Computed values

Crystal; Space group; System; Method; d(Mg–F) of the most stretched bond at tensile strain ε = 12.5% [Å]; d(Mg–F) of the most stretched bond at tensile strain ε = 15% [Å]; d(Mg–F) of the most stretched bond at tensile strain ε = 17.5% [Å]; d(Mg–F) of the most stretched bond at tensile strain ε = 20% [Å]; d(Mg–F) of the most stretched bond at tensile strain ε = 22.5% [Å]; d(Mg–F) of the most stretched bond at tensile strain ε = 25% [Å]
magnesium fluoride; P42/mnm; rutile-type, tension parallel to [100] (other stress components fully relaxed); r2SCAN meta-GGA; 2.061; 2.090; 2.123; 2.158; 2.199; 2.244